GeHfCSn (P3m1, trigonal); MACE-MPA-0 (machine-learned potential) (remark: doubtful: it includes the strain energy of another functional's geometry); heat of formation: 0.32 eV/atom
ordered SnS$_{0.5}$Se$_{0.5}$ (Amm2, orthorhombic); DFT (LDA) (remark: doubtful: it includes the strain energy of another functional's geometry); heat of formation: -0.50 eV/atom
InBAs$_2$ (R3m, rhombohedral); DFT-r2SCAN; heat of formation: 0.16 eV/atom
Ga7AlBi8 (P-4m2); PBE+D3 (remark: doubtful: it includes the strain energy of another functional's geometry); heat of formation: 0.02 eV/atom
L21 TaRu$_2$Al; DFT-PBE; heat of formation: -0.75 eV/atom
TaCu (P$\bar{6}$m2, hexagonal); DFT (LDA); heat of formation: 0.27 eV/atom
BiNbS$_2$Se$_2$ (P3m1, trigonal); PBE+D3(BJ); heat of formation: -0.44 eV/atom
CrNi$_{15}$Al$_4$ (P4/mmm, tetragonal); DFT-PBE; heat of formation: -0.36 eV/atom
Ca$_2$H$_3$NO$_6$ (P$\bar{6}$2m, hexagonal); SevenNet-0 (machine-learned potential); heat of formation: -1.62 eV/atom
Ga2AlNSb2 (P3m1); PET-OMat-S (machine-learned potential); heat of formation: 0.08 eV/atom
La$_3$BiO$_4$Cl$_4$ (I4mm, tetragonal); DFT-r2SCAN; heat of formation: -3.03 eV/atom
pyrite-type zinc diselenide (Pa$\bar{3}$, cubic); rSCAN (remark: doubtful: it includes the strain energy of another functional's geometry); heat of formation: -0.42 eV/atom
Ti$_3$Mo$_3$Cu$_7$ (R3m, rhombohedral); DFT (LDA); heat of formation: 0.04 eV/atom
ZnGeN2 (R3m); revPBE; heat of formation: 0.14 eV/atom
As$_4$O$_3$S$_3$ (C2, monoclinic); PBE+D3(BJ); heat of formation: -0.62 eV/atom
Ti$_2$V$_2$Si$_3$Ge (Pmmm, orthorhombic); r2SCAN+rVV10 (remark: doubtful: it includes the strain energy of another functional's geometry); heat of formation: -0.40 eV/atom
Ba$_2$MnGe$_2$O$_7$ (P$\bar{4}$2$_1$m, tetragonal); PBE+U; heat of formation: -2.63 eV/atom
Sr$_3$FeTeO$_7$ (I4mm, tetragonal); DFT-PBE; heat of formation: -2.02 eV/atom
ZrNb$_5$N$_6$ (R32, rhombohedral); PET-MAD-S 1.6 (machine-learned potential); heat of formation: -1.44 eV/atom
GaGe2SbTe5 (P3m1); DFT-PBEsol (remark: doubtful: it includes the strain energy of another functional's geometry); heat of formation: -0.11 eV/atom
vanadyl arsenate (VAsO$_5$) (P2$_1$/c, monoclinic); PBE+U; heat of formation: -1.94 eV/atom
InGaAlP$_3$ (P3m1, trigonal); PET-OMat-S (machine-learned potential); heat of formation: -0.40 eV/atom
ordered Si$_{1.5}$Ge$_{1.5}$N$_4$ (R3, rhombohedral); DFT-PBEsol; heat of formation: -0.65 eV/atom
Ge$_7$C (P$\bar{4}$3m, cubic); SevenNet-l3i5 (machine-learned potential); heat of formation: 0.28 eV/atom
delta-tantalum nitride; optB86b-vdW (remark: doubtful: it includes the strain energy of another functional's geometry); heat of formation: -1.05 eV/atom [expt.: TaN (phase not stated): formation enthalpy -252.3 kJ/mol, or -1.307 eV/atom (298 K)]
BaSnO$_2$ (P4mm, tetragonal); rev-vdW-DF2; heat of formation: -2.12 eV/atom
B$_4$Ge (R$\bar{3}$m, rhombohedral); DFT-PBEsol; heat of formation: 0.29 eV/atom
NbW$_3$S$_4$Se$_4$ (Pm, monoclinic); DFT-r2SCAN (remark: doubtful: it includes the strain energy of another functional's geometry); heat of formation: -0.80 eV/atom
cubic Laves phase NbCo$_2$; DFT-PBEsol (remark: doubtful); heat of formation: -0.20 eV/atom [expt.: formation enthalpy -13.7 kcal/mol (298 K)]
Li$_3$BiTe$_3$ (R3c, rhombohedral); DFT (LDA) (remark: doubtful: it includes the strain energy of another functional's geometry); heat of formation: -0.66 eV/atom
AuNiPdSn (P3m1, trigonal); DFT-PBEsol; heat of formation: -0.07 eV/atom
ScGa$_2$AlO$_6$ (R3, rhombohedral); DFT-PBEsol; heat of formation: -2.64 eV/atom